{"formula": "Cu5Ni(010) surface", "sg": "C2/m, #12", "case": "slab thickness = 3.8 Å", "xc": "DFT (PBE)", "remark": "doubtful: it includes the strain energy of another functional's geometry", "surface energy [J/m2]": 1.59}
{"formula": "Al5PAs4(11-20) surface", "sg": "R3m, #160", "case": "slab thickness = 4.0 Å", "xc": "DFT (PBE)", "surface energy [J/m2]": 0.58}
{"formula": "C14 Laves phase Fe2Ti(10-10) surface", "case": "slab thickness = 7.9 Å", "xc": "EAM (force field)", "surface energy [J/m2]": 1.94}
{"formula": "PbSiGe2", "sg": "Cm", "case": "(010) surface, 6.3 Å film", "xc": "PET-OMAD-S (machine-learned potential)", "surface energy [J/m2]": 0.61}
{"formula": "pyrite-type platinum diantimonide(111) surface", "case": "slab thickness = 11.2 Å", "xc": "PET-OMat-S (machine-learned potential)", "remark": "doubtful: the cells may differ in a second way, such as a distortion that only some of them made, so their differences needn't come from the stated change", "surface energy [J/m2]": 0.85}
{"formula": "yttrium cobaltite(11-20) surface", "sg": "R-3c, #167", "case": "slab thickness = 10.6 Å", "xc": "MACE-MPA-0+D3(BJ) (machine-learned potential)", "surface energy [J/m2]": 1.22}
{"formula": "CoCu", "sg": "P-6m2", "case": "(11-20) surface, 3.7 Å film", "xc": "MACE-MPA-0 (machine-learned potential)", "surface energy [J/m2]": 1.92}
{"formula": "BiInNi2(100) surface", "sg": "Pmn2_1, #31", "case": "slab thickness = 4.1 Å", "xc": "DFT (r2SCAN)", "remark": "doubtful: it includes the strain energy of another functional's geometry", "surface energy [J/m2]": 0.68}